compound & symmetry & system & functional & remark & result \\
\hline
Ni$_2$PtMnN & #123 & all spins aligned parallel & HSE06 & - & net spin moment 1.1 μB/atom \\
WO$_3$ & #221 & applied [110]–[001] shear of +4.5% & LDA & - & energy relative to the unstrained structure 5.914 meV atom⁻¹; shear stress τ 3.098 GPa \\
Mn7Sn & I4/mmm & - & PBEsol & not the ground state; doubtful & incompressibility 170 GPa \\
Nb$_2$S$_2$SeTe & #6 & - & rVV10 & - & atomic volume 23 A^3/atom \\
ordered ZrSe$_{1.2}$Te$_{0.8}$ & #164 & - & r2SCAN+rVV10 & - & elastic stiffness coefficient c$_{33}$ 37.25 GPa; elastic stiffness coefficient c$_{44}$ 11.80 GPa; Hill-averaged Poisson ratio 0.219 \\
Be$_2$Cd$_3$STe$_4$ & #8 & - & PBEsol+D3(BJ) & doubtful & hole conductivity effective mass (directional harmonic mean) 0.265 m₀ \\
BiLi$_2$RbCl$_6$ & #148 & - & SevenNet-l3i5 (machine-learned potential) & - & ΔH$_f$ -1.6 eV atom⁻¹ \\
Cu$_7$V & #225 & - & PBEsol & - & frequency of the lowest Γ-point optical mode (negative values denote imaginary frequencies) 104.8 cm^-1 \\